Compound & System & Functional & Remark & Result \\
\hline
gaseous AlH3(thf) & name: trihydrido(tetrahydrofuran)aluminium & binary-encounter-Bethe (BEB) theory on G0W0 levels//ωB97X-D3(BJ) & this method missed its lab check & peak total electron-impact ionization cross section 16.4 Å² \\
gaseous MoCl3(NEtMe) & name: trichloro(ethylmethylamido)molybdenum & binary-encounter-Bethe (BEB) theory on G0W0 levels//ωB97X-D3(BJ) & not checked against measurements & peak total electron-impact ionization cross section 26.8 Å²; electron energy at the peak of the ionization cross section 70 eV \\
gaseous SbH2(SMe) & name: dihydrido(methanethiolato)antimony & binary-encounter-Bethe (BEB) theory on Hartree-Fock orbitals with an ωB97M-V threshold & this method missed its lab check & peak total electron-impact ionization cross section 12.3 Å² \\
gaseous GaH3(NH3) & name: amminetrihydridogallium & binary-encounter-Bethe (BEB) theory on Hartree-Fock orbitals with an ωB97M-V threshold & this method missed its lab check & peak total electron-impact ionization cross section 7.52 Å² \\
gaseous ScCp2H & name: bis(cyclopentadienyl)hydridoscandium & binary-encounter-Bethe (BEB) theory on Hartree-Fock orbitals with an ωB97M-V threshold & not checked against measurements & peak total electron-impact ionization cross section 25.6 Å²; electron energy at the peak of the ionization cross section 72 eV \\
gaseous BH2(OSiMe3) & name: (trimethylsiloxy)borane & binary-encounter-Bethe (BEB) theory on G0W0 levels//ωB97X-D3(BJ) & this method missed its lab check & peak total electron-impact ionization cross section 16.7 Å² \\
gaseous SiEt4 & name: tetraethylsilane & binary-encounter-Bethe (BEB) theory on Hartree-Fock orbitals with an ωB97M-V threshold & this method missed its lab check & peak total electron-impact ionization cross section 25.9 Å² \\
gaseous BF3(PMe3) & name: trifluoro(trimethylphosphine)boron & binary-encounter-Bethe (BEB) theory on G0W0 levels//ωB97X-D3(BJ) & this method missed its lab check & peak total electron-impact ionization cross section 17.0 Å² \\
gaseous AlCl2 & name: aluminium dichloride & binary-encounter-Bethe (BEB) theory on Hartree-Fock orbitals with an ωB97M-V threshold & this method missed its lab check & peak total electron-impact ionization cross section 9.18 Å² \\
gaseous AlCl2(NCO) & name: dichloro(isocyanato)aluminium & binary-encounter-Bethe (BEB) theory on G0W0 levels//ωB97X-D3(BJ) & this method missed its lab check & peak total electron-impact ionization cross section 13.3 Å² \\
gaseous ZnMe(NHMe) & name: methyl(methylamido)zinc & binary-encounter-Bethe (BEB) theory on Hartree-Fock orbitals with an ωB97M-V threshold & this method missed its lab check & peak total electron-impact ionization cross section 11.3 Å² \\
gaseous GaMe2(OSiMe3) & name: dimethyl(trimethylsiloxo)gallium & binary-encounter-Bethe (BEB) theory on G0W0 levels//ωB97X-D3(BJ) & this method missed its lab check & peak total electron-impact ionization cross section 24.3 Å² \\
gaseous Zn(MeCp) & name: (methylcyclopentadienyl)zinc & binary-encounter-Bethe (BEB) theory on Hartree-Fock orbitals with an ωB97M-V threshold & this method missed its lab check & peak total electron-impact ionization cross section 16.4 Å² \\
gaseous CF2ClI & name: chlorodifluoroiodomethane & binary-encounter-Bethe (BEB) theory on G0W0 levels//ωB97X-D3(BJ) & this method missed its lab check & peak total electron-impact ionization cross section 11.8 Å² \\
gaseous GeMe3(acac) & name: (acetylacetonato)trimethylgermane & binary-encounter-Bethe (BEB) theory on Hartree-Fock orbitals with an ωB97M-V threshold & this method missed its lab check & peak total electron-impact ionization cross section 25.7 Å² \\
gaseous BH2(OH2) & name: aquadihydridoboron & binary-encounter-Bethe (BEB) theory on Hartree-Fock orbitals with an ωB97M-V threshold & this method missed its lab check & peak total electron-impact ionization cross section 5.68 Å² \\
gaseous SiMe3(NEtMe) & name: (ethylmethylamino)trimethylsilane & binary-encounter-Bethe (BEB) theory on Hartree-Fock orbitals with an ωB97M-V threshold & this method missed its lab check & peak total electron-impact ionization cross section 22.2 Å² \\
gaseous BCl2(OH2) & name: aquadichloroboron & binary-encounter-Bethe (BEB) theory on Hartree-Fock orbitals with an ωB97M-V threshold & this method missed its lab check & peak total electron-impact ionization cross section 10.6 Å² \\
gaseous TeOCl2 & name: dichlorooxotellurium & binary-encounter-Bethe (BEB) theory on Hartree-Fock orbitals with an ωB97M-V threshold & this method missed its lab check & peak total electron-impact ionization cross section 11.1 Å² \\
gaseous CH2=CHCN & name: acrylonitrile & binary-encounter-Bethe (BEB) theory on G0W0 levels//ωB97X-D3(BJ) & this method missed its lab check & peak total electron-impact ionization cross section 7.95 Å² \\
gaseous NbCl5(CO) & name: carbonylpentachloroniobium & binary-encounter-Bethe (BEB) theory on G0W0 levels//ωB97X-D3(BJ) & not checked against measurements & peak total electron-impact ionization cross section 24.3 Å²; electron energy at the peak of the ionization cross section 72 eV \\
gaseous Bi(NH2)2 & name: diamidobismuth & binary-encounter-Bethe (BEB) theory on Hartree-Fock orbitals with an ωB97M-V threshold & this method missed its lab check & peak total electron-impact ionization cross section 10.0 Å² \\
gaseous ZnCl2(CO) & name: carbonyldichlorozinc & binary-encounter-Bethe (BEB) theory on G0W0 levels//ωB97X-D3(BJ) & this method missed its lab check & peak total electron-impact ionization cross section 12.2 Å² \\
gaseous PdH(acac) & name: (acetylacetonato)hydridopalladium & binary-encounter-Bethe (BEB) theory on G0W0 levels//ωB97X-D3(BJ) & not checked against measurements & peak total electron-impact ionization cross section 22.9 Å²; electron energy at the peak of the ionization cross section 80 eV \\